Computed values

DFT-HSE06 predicts that intermetallic Mg4CuGa [I422] (+3% equibiaxial strain in (100)) has a volume of 19.8 Å³ per atom.

DFT-PBEsol predicts that Fe7NiN2 [I4/mmm] has an elastic Debye temperature of 482.9 K.

DFT-HSE06 gives intermetallic Nb3Ti2Mo4 [P-3m1] (remark: doubtful) a density of states within about 0.2 eV of the Fermi level of 0.833 states/eV per atom.

DFT-r2SCAN predicts that Al2Au2SSe3 [C2] has a mean electron effective mass of 0.34 electron masses.

DFT-r2SCAN predicts that intermetallic ScIn2Al [P4/mmm] has a density of 6.050 g/cm³, a mean distance to the nearest neighbour of 3.076 Å, a lattice constant a of 4.351 Å, a lattice constant c of 4.373 Å and a mean distance from the Sc site to its 12 nearest neighbours of 3.082 Å.

DFT-r2SCAN predicts that Zn2Mg2S3Se [Pm] has a lattice constant a of 6.451 Å, a lattice constant b of 3.960 Å, a lattice constant c of 6.867 Å, a density of 3.356 g/cm³, a mean distance to the nearest neighbour of 2.378 Å and a β of the conventional cell of 90.13 °.

DFT-PBEsol gives intermetallic Zr4TiCu [P4/mmm] a density of states within about 0.2 eV of the Fermi level of 1.200 states/eV per atom, a shear modulus (Hill average) of 34.85 GPa, a Young's modulus (Hill average) of 94.31 GPa, an elastic constant C11 of 155.9 GPa, an elastic constant C12 of 61.23 GPa and an elastic constant C13 of 100.1 GPa.

DFT-r2SCAN gives GaGeO3 [P-31m] (uniaxial strain ε = -1.2% along [11-20]) a lowest optical phonon at the zone centre (negative if imaginary) of 144.6 cm⁻¹, a mean electronic relative permittivity of 3.699 and a long-wavelength refractive index (mean over directions) of 1.923.

MS-B86bl predicts that CrRh4 [I4/mmm] has a density of states within about 0.2 eV of the Fermi level of 1.111 states/eV per atom.

DFT-r2SCAN predicts that intermetallic TiNb2Mn3 [P4/mmm] (uniaxial strain ε = -0.5% along [100]) (remark: without LO-TO splitting) has a highest zone-center phonon frequency of 311 cm⁻¹.

r²SCAN+rVV10 predicts that intermetallic Sc2RuIr [P4/mmm] has a density of states within about 0.2 eV of the Fermi level of 0.394 states/eV per atom and a mean Fermi velocity of 6.797 10⁵ m/s.

DFT-PBEsol predicts that intermetallic Rh5Pt [P4/mmm] has a resistivity at 300 K of 5.9 μΩ cm.

DFT (LDA) predicts that intermetallic TiTa2W [P4/mmm] has a volume of 16.3 Å³ per atom.

HSEsol gives the cesium rubidium lithium phosphide Cs3RbLi2P2 [Pm] (uniaxial strain ε = -3% along [100]) a calculated smallest direct gap of 1.541 eV.

PET-OMAD-S (machine-learned potential) predicts that Hg2Zn4S3Se3 [P3m1] has a volume of 22.7 Å³ per atom.

DFT-r2SCAN predicts that intermetallic AuZn2Ga [R3m] has a density of states within about 0.2 eV of the Fermi level of 0.281 states/eV per atom, a Drude plasma energy (mean over directions) of 8.335 eV, a Drude plasma energy (in the basal plane) of 8.662 eV, a Drude plasma energy (along c) of 7.639 eV, a resistivity times mean free path, ρλ (mean over directions) of 9.209 10⁻¹⁶ Ω m² and a resistivity times mean free path, ρλ (in the basal plane) of 8.592 10⁻¹⁶ Ω m².

DFT-PBEsol gives Fe3PdB2 [Fmm2] a net magnetic moment of 1.04 μB per atom.

r²SCAN+D3(BJ) gives SiP [R-3m] (+2% equibiaxial strain in (0001)) a lattice constant a of 3.587 Å, a lattice constant c of 22.40 Å, a density of 2.358 g/cm³, a mean distance to the nearest neighbour of 2.279 Å, a shortest distance from P to its first shell of neighbours of 2.279 Å and a longest distance from P to its first shell of neighbours of 2.279 Å. Experimentally, unstrained SiP (Cmc21) has a density of 2.4 g/cm³ (powder).

DFT-r2SCAN predicts that intermetallic Y2NiMg [P4/mmm] has a resistivity from phonons at 300 K (in the basal plane) of 20.47 μΩ cm, an electron-phonon coupling constant λ of 0.343 and an electrons' mean free path at 300 K of 6.776 nm.

DFT-r2SCAN gives Hg3Mg3S4Se2 [P3m1] a formation energy of -0.92 eV per atom.

vdW-DF3-opt1 predicts that Ti2PSe2 [C2/m] has a volume of 18.6 Å³ per atom.

DFT-r2SCAN predicts that the aluminum tin sulfide Al2SnS [I-42d] has a density of 3.428 g/cm³, a mean distance to the nearest neighbour of 2.484 Å, a lattice constant a of 5.801 Å, a lattice constant c of 11.79 Å and a mean distance from the S site to its 4 nearest neighbours of 2.439 Å.

rev-vdW-DF2 gives the magnesium rhodium nickel carbide MgRh2NiC [P4/mmm] a volume of 12.4 Å³ per atom.

AM05 predicts that HfRb2BrI5 [I4mm] has a calculated smallest direct gap of 2.057 eV.